Calculated properties

compound; symmetry; system; method; remark; result
an adatom of P on free-standing monolayer 2H-MoS2; -; -; HSE06 hybrid DFT; "the same atoms are lower as another defect; not checked against measurements"; binding energy of the free neutral atom to the sheet (positive if bound) 0.43 eV
bond scission in adsorbed SiF₂I yielding SiF₂* + I* on the Ni/Si termination of NiSi(010) (Miller indices for b < a < c); -; -; harmonic transition-state theory on rev-vdW-DF2; this method missed its lab check on barriers; "log10 of the forward rate constant in s⁻¹ (200 °C) 10.7; log10 of the forward rate constant in s⁻¹ (300 °C) 11.1; log10 of the forward rate constant in s⁻¹ (400 °C) 11.3; log10 of the backward rate constant in s⁻¹ (300 °C, per site at unit coverages) 6.0"
monoclinic HfO₂; -; Mo_Hf, q = -2, S = 1, approximate C1 symmetry; PBEsol on HSE06 geometries; this charge is never the stable one; "net spin on all the Hf atoms -0.03 electrons; net spin on all the Mo atoms 1.68 electrons; net spin on all the O atoms 0.35 electrons"
LaF₃ (0001); -; "ligand transfer F* + SiCl4 → Cl* + SiFCl3, which hands Cl to a top La atom (originally bonded to 9 F; already with 2 Cl in place of as many F), 1.33 nm² supercell"; HSE06-D3(BJ)//r²SCAN+rVV10; not checked against measurements; adsorption energy before reaction (negative if bound) -0.76 eV
solid Co(C13H15)2 (C13H15 has SMILES CC(C)(C)[c-]1ccc2ccccc21); -; molecular solid, space group: P21/c, formula units per primitive cell: 2; r²SCAN-D4//rev-vdW-DF2; the same calculation in rev-vdW-DF2 missed its lab check on differences between like compounds; "static sublimation energy (no vibrations) 126.3 kJ/mol; sublimation enthalpy at 298 K (estimated as the static energy minus 2RT) 121.3 kJ/mol; D4 dispersion part of the static sublimation energy 88.5 kJ/mol"
InGaZnO₄ with an amorphous structure; -; reaction Ga-O + H2 → Ga-H + H-O of one molecule with one Ga-O bond, at one 1.86 Å bond picked as typical, with the attacked Ga bonded to 4 O, and the leaving O to 2 Ga, 1 Zn and 1 In at angles of 83°, 98° and 116° to the bond; r²SCAN on r²SCAN+rVV10 geometries; "the same calculation in r2SCAN+rVV10 missed its lab check on reaction energies; a learned potential made the glass; other bonds change too; the search is unsure in glasses with a metal; reducing the cations instead may be far more favourable; the attacked bond doesn't fully break"; reaction energy (from the free gas and the empty glass, negative if favourable) 0.73 eV
surface-bound SiClI₃ on silicon-terminated tetragonal MoSi₂(112); -; -; detailed balance with unit sticking on optB88-vdW//rev-vdW-DF2; "the same calculation in rev-vdW-DF2 missed its lab check on binding energies; an adsorbate has partly split"; "log10 of the desorption rate constant in s⁻¹ (200 °C) -5.1; log10 of the desorption rate constant in s⁻¹ (300 °C) -1.4; log10 of the desorption rate constant in s⁻¹ (400 °C) 1.1"
amorphous WO3 with 4.1 OH per nm² (a model of tungsten's native oxide); -; ethanol adsorbed, 1.46 nm² cell, gas at 10 Pa; transition-state theory on ωB97M-V//r²SCAN+rVV10; "not checked against measurements; one patch of a glass that a learned potential made"; log10 of the equilibrium fractional coverage by the intact molecule, ignoring reactions (250 °C) -6.0
clean NiAl(110) surface; -; "C atom (bonded to 3 H and N; C-N 1.44 Å) of intact adsorbed Al(NMe2)3, adsorbed at an areal density of 1.08/nm²"; r²SCAN+rVV10; -; "bond length C-H 1.10 Å; height above the adsorbate-free surface's top heavy atom 3.3 Å"
SiO₂ with an amorphous structure; -; one HF molecule, one amorphous cell, at its Si7O7 ring bottleneck, nearest atom 2.22 Å from the center in the gas-free matrix, minimum penetrant–matrix distance H–O 1.51 Å; rev-vdW-DF2 on r²SCAN+rVV10 geometries; "not checked against measurements; a learned potential made the glass; one of the path's saddles is unconfirmed, so the barrier may be too low"; "barrier to permeation (highest point of the easiest path through the glass, relative to the free gas) 0.17 eV; barrier to diffusion (highest point of the easiest path through the glass, relative to the lowest site) 0.63 eV"
CuAl2; I4/mcm; free-standing 0.96 nm diameter [001] nanowire, 24 atoms per repeat, as Al16Cu8; PBEsol on rescaled r²SCAN geometries; "not checked against measurements; partly reconstructed from the ideal cut"; "excess energy over the bulk crystal (0 K) 0.553 eV/atom; excess energy per nominal surface area (0 K) 1.47 J/m²"
MoOF(ads) → MoO(ads) + F(ads) on the Mo(321) surface; -; -; RPBE//rev-vdW-DF2; -; activation barrier from the adsorbed reactant 0.45 eV
amorphous ternary oxide containing gallium and zinc in a mole ratio of 2 to 1; -; "Ga atom (bonded to 4 O and 1 H; to 5 O without the defect; 1.83 Å from the defect) at an O vacancy holding two H (charge +2; as one H on metal and a hydroxyl; the missing O was bonded to 3 Ga; nearest metals Ga at 1.6 Å, Ga at 2.0 Å, Ga at 2.3 Å, Zn at 3.1 Å and Ga at 3.2 Å)"; LAK on r²SCAN geometries; "such values missed their lab check; a learned potential made the glass"; quadrupole coupling C_Q of ⁷¹Ga 21.9 MHz
perovskite SrTiO3; -; (001) film clamped to the lattice of SrVO3, space group I4cm, pseudocubic axes a ≤ b, single domain at 0 K and fixed strain; DFT-LDA; "the same calculation in r2SCAN+rVV10 missed its lab check; the cell is polar, so this may be a frozen ferroelectric's response; omits the quantum motion that keeps real SrTiO3 non-polar"; "mean static permittivity 95.3; static permittivity normal to the film 92.1; static permittivity along a 96.9; static permittivity along b 96.9; static permittivity along c 92.1"
Σ5 (740)/(810)[001] asymmetric tilt boundary in an fcc Cu bicrystal; -; -; DFT (PBEsol); not checked against measurements; work of separation 2.97 J/m²
surface-bound I2 on silicon-terminated tetragonal WSi₂(112); -; -; rev-vdW-DF2; "this method missed its lab check on binding energies; some starts fell apart, so it may be short-lived"; "harmonic free energy of adsorption at 10 Pa (200 °C) -0.09 eV; harmonic free energy of adsorption at 10 Pa (300 °C) 0.14 eV; harmonic free energy of adsorption at 10 Pa (400 °C) 0.37 eV"
H–Si(110) (one Si–H bond per surface Si); -; band of the umbrella of CH3 bonded to Si (3 modes per cell) at the reacting site after the step Si-H* + SiMe3(NMe2) → Si-SiMe3* + HNMe2, 1.3 nm² surface cell; rev-vdW-DF2; "not checked against measurements; the product may have lower forms"; infrared intensity (per cell, field normal to the surface) 3.3 km/mol
missing O atom near the interface of a HfO₂ film on Si(001); -; 6.5 Å into the amorphous HfO2 from interface 1, the upper (001) face of Si against HfO2, at a site bonded to 3 Hf, Fermi level at the VBM of Si, against O2 molecules; HSE06 hybrid DFT; "one site in one model; a lower structure may be missing; not checked against measurements"; formation energy (charge +2) 3.70 eV
bare Ru(0001) surface; -; "reaction Ru(tmm)(CO)3 → Ru(tmm)(CO)3* (between the inhibitors; Ru(tmm)(CO)3 = tricarbonyl(trimethylenemethane)ruthenium) at a full inhibitor layer of thiophene (bound by thiophene → C4H4S*; 2.5 per nm²), less one molecule per cell,, 1.57 nm² slab cell, gas phase at 10 Pa"; transition-state theory on optB88-vdW//r²SCAN+rVV10; "not checked against measurements; from a constrained structure, not a true saddle; the product can fall back, so it assumes a further step that takes 1 s; the top may be a constrained point on the way into the layer; with estimated vibrations"; "log10 of the net rate per site in s⁻¹, ignoring competing reactions (150 °C) 2.1; log10 of the net rate per site in s⁻¹, ignoring competing reactions (250 °C) -1.0; log10 of the net rate per site in s⁻¹, ignoring competing reactions (350 °C) -3.1"
reaction Ru(cyclo[C(CHCH3)CHCHCHCH])* → Ru* + cyclo[C(CHCH3)CHCHCHCH]* on Ru/Si-terminated CsCl-type RuSi(110); -; -; harmonic transition-state theory on optB88-vdW//rev-vdW-DF2; the same calculation in rev-vdW-DF2 missed its lab check on barriers; "log10 of the forward rate constant in s⁻¹ (200 °C) -6.9; log10 of the forward rate constant in s⁻¹ (300 °C) -3.4; log10 of the forward rate constant in s⁻¹ (400 °C) -0.9; log10 of the backward rate constant in s⁻¹ (300 °C, per site at unit coverages) 7.8"
zinc-blende AlAs; #216; Siᵢ, q = +2, defect density 1×10²⁰ cm⁻³, without phonon-carrier scattering; HSE06 (partly with r²SCAN force constants) + T-matrix and Boltzmann transport; "the same calculation in r2SCAN missed its lab check on dopants that give free carriers; the defect's scattering is probably a little low"; lattice thermal conductivity at 300 K (with only the defect's force-constant change, as if it had no mass) 29.3 W/(m K)
amorphous In-Ga-Zn-O (In:Ga:Zn = 5:1:6); -; "O atom (bonded to 1 In and 3 Zn; 3.89 Å from the defect) at an O vacancy (charge +2; the missing O was bonded to 1 In, 1 Ga and 2 Zn; nearest metals In at 2.2 Å, Zn at 2.6 Å, Zn at 2.8 Å, Ga at 2.9 Å and Zn at 3.0 Å)"; r2SCAN meta-GGA; "such values missed their lab check; a learned potential made the glass; the structure isn't a minimum in HSE06"; "quadrupole coupling C_Q of ¹⁷O -5.41 MHz; field-gradient asymmetry η 0.28"
h-BN monolayer, free-standing, with a 21.8° tilt grain boundary of 5- and 7-membered rings with like-atom N-N bonds, and one Co atom; -; -; rev-vdW-DF2 on r²SCAN+rVV10 geometries; the same calculation in r2SCAN+rVV10 missed its lab check; "binding energy (at its deepest site, against the free atom, positive if bound) 1.87 eV; energy relative to an adatom on the pristine sheet (at its deepest site) -1.31 eV"
a Si dangling bond (backed by three Si) near the interface of SiO2 on Si0.75Ge0.25(001) strained to Si; -; 0.8 Å into the Si0.75Ge0.25 from interface 2, total charge 0, reaction: Si• + H2 → Si-H + H; HSE06 hybrid DFT; "one path at one site in one model; the released atom ends up bonded, not free; an end point may not be fully relaxed; the path dips below its end; this method missed its lab check"; energy of the final state relative to the neutral dangling bond alone and H2 in the gas 0.53 eV
gaseous GeEtCl2; -; name: dichloro(ethyl)germanium; ωB97X-D3(BJ); -; "Hirshfeld charge on the Ge atom 0.35 e; Hirshfeld charge on the ethyl ligand -0.02 e; Hirshfeld charge on each Cl atom -0.17 e; Hirshfeld spin population on the Ge atom 0.63; Hirshfeld spin population on the ethyl ligand 0.16; Hirshfeld spin population on each Cl atom 0.10"
w-AlN(0001) parallel-plate capacitor (VN(001) plates, shorted, V = 0); -; 8 cation layers thick, rock-salt VN strained to match the film, abrupt interfaces, single domain; PBEsol on r²SCAN+rVV10 geometries; "the same calculation in HSE06 missed its lab check; the electrode is strained by up to 7.3%; an electrode reconstructed; sensitive to spin"; "electron barrier (interface that the polarization points away from) 1.65 eV; electron barrier (interface that the polarization points toward) 1.78 eV; hole barrier (interface that the polarization points away from) 2.57 eV; hole barrier (interface that the polarization points toward) 2.45 eV"
the gas-phase oxygen transfer MoOCl3 + CO → MoCl3 + CO2; -; -; transition-state theory with Eckart tunneling on CCSD(T)//ωB97X-D3(BJ); "the same calculation in ωB97M-V missed its lab check on rates; needs a change of spin, so may be far slower; its basis overbinds saddles with such heavy atoms, so the barrier is probably too low"; "log10 of the rate constant in cm³ molecule⁻¹ s⁻¹ (100 °C, doublet path, high-pressure limit) -36.1; log10 of the rate constant in cm³ molecule⁻¹ s⁻¹ (200 °C, doublet path, high-pressure limit) -31.5; log10 of the rate constant in cm³ molecule⁻¹ s⁻¹ (300 °C, doublet path, high-pressure limit) -28.5; log10 of the rate constant in cm³ molecule⁻¹ s⁻¹ (400 °C, doublet path, high-pressure limit) -26.3"
H-passivated 4H-SiC(0001̄) with single-bilayer steps; -; "band of the Si-H stretch of SiH3 bonded to Si (3 modes per cell) at the reacting site after the step SiH2(g) + H* → SiH3* (at a surface Si atom at a step's edge; with very narrow terraces), 2.6 nm² surface cell"; DFT (PBEsol); the product may have lower forms; mean length of the stretching bonds 1.504 Å
scission of surface-bound CH₃C into surface-bound CH₃ and a carbon adatom on the Al/Sc termination of Al₃Sc(111); -; -; harmonic transition-state theory on r²SCAN+rVV10//rev-vdW-DF2; the same calculation in rev-vdW-DF2 missed its lab check on barriers; "log10 of the forward rate constant in s⁻¹ (200 °C) -4.0; log10 of the forward rate constant in s⁻¹ (300 °C) -0.9; log10 of the forward rate constant in s⁻¹ (400 °C) 1.3"
surface reaction CHCOH_ads → COH_ads + CH_ads over Rh(111); -; -; optB88-vdW//rev-vdW-DF2; "the same calculation in rev-vdW-DF2 missed its lab check; no saddle, as the path falls straight to the products"; "energy of the proposed path's top above the adsorbed reactant 0.50 eV; energy of the proposed path's top relative to the gas-phase reactant -2.88 eV"
Y substituting for Hf paired with an O vacancy at the 180° domain wall on (100) in polar orthorhombic (Pca2₁) HfO₂; -; defect complex of charge +1 at (0.5, 0, 0.5) and (0.25, -0.25, 0.25) in the paraelectric parent cell, 3-coordinated O site, one per 51 Å² of wall, tetragonal pattern unreversed, polar layers unshifted, oxygen staying within its cation tetrahedron as the wall advances; PBEsol on r²SCAN+rVV10 geometries; "not checked against measurements; depends on the cell's width"; barrier for the same area of wall without the defect 0.321 eV
Rh-site Co at the [11̄0] symmetric tilt Σ3 (111) grain boundary in CsCl-type RhAl; -; A = 0.61 nm² per solute; DFT (PBEsol); not checked against measurements; segregation energy from a substitutional site in bulk RhAl (negative if bound) (most stable site) 0.10 eV